[r2SCAN] Y3Ni4B4N3 (space group I4/mmm): reflectivity at 450 nm = 37 %, reflectivity at 550 nm = 40 %, reflectivity at 633 nm = 39 %, reflectivity at 650 nm = 39 %
[r2SCAN] BaMgPd (space group Pnma): reflectivity at 450 nm = 47 %, reflectivity at 550 nm = 44 %, reflectivity at 633 nm = 56 %, reflectivity at 650 nm = 57 %
[r2SCAN] Hf2Rh3Ga (space group P-3m1): reflectivity at 450 nm = 41 %, reflectivity at 550 nm = 36 %, reflectivity at 633 nm = 37 %, reflectivity at 650 nm = 38 %
[r2SCAN] LaMg2Pt (space group Cmcm): reflectivity at 450 nm = 55 %, reflectivity at 550 nm = 59 %, reflectivity at 633 nm = 60 %, reflectivity at 650 nm = 59 %
[r2SCAN] La2CS (space group R-3m): reflectivity at 450 nm = 24 %, reflectivity at 550 nm = 23 %, reflectivity at 633 nm = 27 %, reflectivity at 650 nm = 28 %
[r2SCAN] Pt7ZnGe2 (space group I4/mmm): reflectivity at 450 nm = 61 %, reflectivity at 550 nm = 63 %, reflectivity at 633 nm = 62 %, reflectivity at 650 nm = 63 %
[r2SCAN] Sr8Au3In4N5 (space group Immm): reflectivity at 450 nm = 43 %, reflectivity at 550 nm = 40 %, reflectivity at 633 nm = 44 %, reflectivity at 650 nm = 45 %
[r2SCAN] Cu2MgSnSe4 (space group P-42m): reflectivity at 450 nm = 23 %, reflectivity at 550 nm = 22 %, reflectivity at 633 nm = 23 %, reflectivity at 650 nm = 23 %
[r2SCAN] Y2Au3ZnAl4 (space group P-4m2): reflectivity at 450 nm = 48 %, reflectivity at 550 nm = 44 %, reflectivity at 633 nm = 50 %, reflectivity at 650 nm = 56 %
[r2SCAN] Y6Ir5Al7 (space group P6_3/mcm): reflectivity at 450 nm = 46 %, reflectivity at 550 nm = 52 %, reflectivity at 633 nm = 53 %, reflectivity at 650 nm = 53 %
[r2SCAN] Hf3ZrPt4 (space group Pm): reflectivity at 450 nm = 46 %, reflectivity at 550 nm = 50 %, reflectivity at 633 nm = 49 %, reflectivity at 650 nm = 49 %
[r2SCAN] Y2ScZrN4 (space group P2/m): reflectivity at 450 nm = 22 %, reflectivity at 550 nm = 11 %, reflectivity at 633 nm = 2 %, reflectivity at 650 nm = 1 %
[r2SCAN] Hf2Zn (space group I4/mcm): reflectivity at 450 nm = 57 %, reflectivity at 550 nm = 57 %, reflectivity at 633 nm = 56 %, reflectivity at 650 nm = 57 %
[r2SCAN] YFeAl2 (space group Cmcm): reflectivity at 450 nm = 53 %, reflectivity at 550 nm = 53 %, reflectivity at 633 nm = 54 %, reflectivity at 650 nm = 54 %
[r2SCAN] LaMnNi4 (space group Cmmm): reflectivity at 450 nm = 55 %, reflectivity at 550 nm = 56 %, reflectivity at 633 nm = 59 %, reflectivity at 650 nm = 60 %
[r2SCAN] La2NiGeN (space group P2_1/m): reflectivity at 450 nm = 36 %, reflectivity at 550 nm = 39 %, reflectivity at 633 nm = 38 %, reflectivity at 650 nm = 38 %
[r2SCAN] Ba2AgGa4Ge3 (space group P-4m2): reflectivity at 450 nm = 57 %, reflectivity at 550 nm = 53 %, reflectivity at 633 nm = 56 %, reflectivity at 650 nm = 58 %
[r2SCAN] Y2Cu4AgGa3 (space group P-4m2): reflectivity at 450 nm = 36 %, reflectivity at 550 nm = 65 %, reflectivity at 633 nm = 77 %, reflectivity at 650 nm = 78 %
[r2SCAN] Pd5GaTe (space group P4/mmm): reflectivity at 450 nm = 59 %, reflectivity at 550 nm = 63 %, reflectivity at 633 nm = 68 %, reflectivity at 650 nm = 68 %
[r2SCAN] SrCa2Ga3 (space group Cmmm): reflectivity at 450 nm = 57 %, reflectivity at 550 nm = 64 %, reflectivity at 633 nm = 71 %, reflectivity at 650 nm = 70 %
[r2SCAN] Ca2YAl (space group P4mm): reflectivity at 450 nm = 51 %, reflectivity at 550 nm = 58 %, reflectivity at 633 nm = 65 %, reflectivity at 650 nm = 64 %
[r2SCAN] La2MgAl2 (space group P4/mbm): reflectivity at 450 nm = 58 %, reflectivity at 550 nm = 58 %, reflectivity at 633 nm = 56 %, reflectivity at 650 nm = 56 %
[r2SCAN] Ti2VMo3 (space group Cmmm): reflectivity at 450 nm = 56 %, reflectivity at 550 nm = 58 %, reflectivity at 633 nm = 56 %, reflectivity at 650 nm = 56 %
[r2SCAN] LaYNb (space group P4/nmm): reflectivity at 450 nm = 57 %, reflectivity at 550 nm = 58 %, reflectivity at 633 nm = 60 %, reflectivity at 650 nm = 60 %
[r2SCAN] BaSrCa2Zn (space group P4/mmm): reflectivity at 450 nm = 55 %, reflectivity at 550 nm = 51 %, reflectivity at 633 nm = 56 %, reflectivity at 650 nm = 59 %
[r2SCAN+rVV10] La4BiAs2P (space group P2/m): reflectivity at 450 nm = 37 %, reflectivity at 550 nm = 30 %, reflectivity at 633 nm = 33 %, reflectivity at 650 nm = 34 %
[r2SCAN] Zr2Rh3In2 (space group R-3m): reflectivity at 450 nm = 41 %, reflectivity at 550 nm = 49 %, reflectivity at 633 nm = 50 %, reflectivity at 650 nm = 51 %
[r2SCAN] CaLaCu2 (space group Fm-3m): reflectivity at 450 nm = 45 %, reflectivity at 550 nm = 46 %, reflectivity at 633 nm = 36 %, reflectivity at 650 nm = 39 %
[r2SCAN+rVV10] Tl4TeSe4 (space group C2/m): reflectivity at 450 nm = 59 %, reflectivity at 550 nm = 54 %, reflectivity at 633 nm = 53 %, reflectivity at 650 nm = 53 %
[r2SCAN] Y2Zn3Ga4Al (space group P-4m2): reflectivity at 450 nm = 56 %, reflectivity at 550 nm = 60 %, reflectivity at 633 nm = 56 %, reflectivity at 650 nm = 56 %
[r2SCAN] Sr2Rh2Si (space group C2/c): reflectivity at 450 nm = 45 %, reflectivity at 550 nm = 51 %, reflectivity at 633 nm = 52 %, reflectivity at 650 nm = 53 %
[r2SCAN] YNiSn2 (space group Immm): reflectivity at 450 nm = 49 %, reflectivity at 550 nm = 51 %, reflectivity at 633 nm = 53 %, reflectivity at 650 nm = 53 %